{"formula": "Cr", "sg": "Im-3m", "xc": "r²SCAN", "mean Cr Bader volume [Å^3]": 13.0}
{"formula": "Sr2BiMgO6", "sg": "P21/c", "xc": "r²SCAN", "mean Sr Bader volume [Å^3]": 16.4, "mean Bi Bader volume [Å^3]": 11.8, "mean Mg Bader volume [Å^3]": 4.5, "mean O Bader volume [Å^3]": 14.4}
{"formula": "V5P3", "sg": "P63/mcm", "xc": "r²SCAN", "mean V Bader volume [Å^3]": 10.0, "mean P Bader volume [Å^3]": 16.5}
{"formula": "RbYSnTe3", "sg": "P21/m", "xc": "r2SCAN+rVV10", "mean Rb Bader volume [Å^3]": 29.8, "mean Y Bader volume [Å^3]": 16.4, "mean Sn Bader volume [Å^3]": 27.4, "mean Te Bader volume [Å^3]": 49.3}
{"formula": "HoCoGa5", "sg": "P4/mmm", "xc": "r²SCAN", "mean Ho Bader volume [Å^3]": 15.4, "mean Co Bader volume [Å^3]": 13.9, "mean Ga Bader volume [Å^3]": 17.6}
{"formula": "trigonal GdMgCuAs2", "sg": "P3m1, no. 156", "xc": "r²SCAN", "mean Gd Bader volume [Å^3]": 17.6, "mean Mg Bader volume [Å^3]": 6.2, "mean Cu Bader volume [Å^3]": 16.7, "mean As Bader volume [Å^3]": 31.8}
{"formula": "monoclinic Tl3YSb2Se6", "sg": "C2/m, no. 12", "xc": "r2SCAN+rVV10", "mean Tl Bader volume [Å^3]": 30.3, "mean Y Bader volume [Å^3]": 15.5, "mean Sb Bader volume [Å^3]": 22.2, "mean Se Bader volume [Å^3]": 31.7}
{"formula": "tetragonal Hf4Pd", "sg": "I4/mmm, no. 139", "xc": "r²SCAN", "mean Hf Bader volume [Å^3]": 19.8, "mean Pd Bader volume [Å^3]": 22.2}
{"formula": "rhombohedral MgPd2In4", "sg": "R-3m, no. 166", "xc": "r²SCAN", "mean Mg Bader volume [Å^3]": 8.7, "mean Pd Bader volume [Å^3]": 24.3, "mean In Bader volume [Å^3]": 25.5}
{"formula": "triclinic C16H11MnMoO9S2", "sg": "P-1, no. 2", "xc": "r2SCAN+rVV10", "mean Mn Bader volume [Å^3]": 9.1, "mean Mo Bader volume [Å^3]": 12.6, "mean H Bader volume [Å^3]": 6.4, "mean C Bader volume [Å^3]": 9.5, "mean O Bader volume [Å^3]": 17.9, "mean S Bader volume [Å^3]": 23.5}
{"formula": "Sc2NiAu", "sg": "Fm-3m", "xc": "r²SCAN", "mean Sc Bader volume [Å^3]": 10.9, "mean Ni Bader volume [Å^3]": 20.7, "mean Au Bader volume [Å^3]": 27.9}
{"formula": "triclinic Lu2V2O7", "sg": "P1, no. 1", "xc": "r2SCAN+U", "mean Lu Bader volume [Å^3]": 12.5, "mean V Bader volume [Å^3]": 8.0, "mean O Bader volume [Å^3]": 16.0}